First-principles data

When ScY2O4Cl [P4/mmm] is calculated with DFT-PBE, the density is 4.138 g/cm³, the mean distance to the nearest neighbour is 2.325 Å, the lattice constant a is 3.826 Å, the lattice constant c is 8.832 Å and the mean distance from the Sc site to its 8 nearest neighbours is 2.308 Å. When YAlO3 [R32] (-1% uniaxial strain along [0001]) is calculated with DFT-PBEsol, the static dielectric constant is 18.1. Experiment gives unstrained YAlO3 (phase not stated) a static permittivity of 16 (77 K, at 10 GHz). When AlB5N6 [P-62m] (+1.5% [1-100] uniaxial strain) is calculated with PET-MAD-S 1.6+D3(BJ) (machine-learned potential), the volume is 9.6 Å³/atom. When RuSi [P213] (on the lattice of CoSi) is calculated with PET-OMAD-S (machine-learned potential), the bulk modulus is 553 GPa.